Calculated properties

Formula, Space group, Theory, Result, measured
PtZnSi4N4, P42/mcm, r2SCAN, D_calc 2.456 g/cm³; average nearest-neighbor distance 1.662 Å; lattice parameter a 6.269 Å; lattice constant c 14.76 Å; mean radius of the first coordination shell around the silicon site 1.548 Å, -
SiCl4, No. 121, HSE06+D3, D_calc 1.786 g/cm³; average nearest-neighbor distance 2.017 Å; lattice parameter a 5.575 Å; lattice constant c 10.17 Å; mean radius of the first coordination shell around the chlorine site 2.017 Å, "SiCl4 (phase not stated): density 1.9 g/cm³ (176 K, solid)"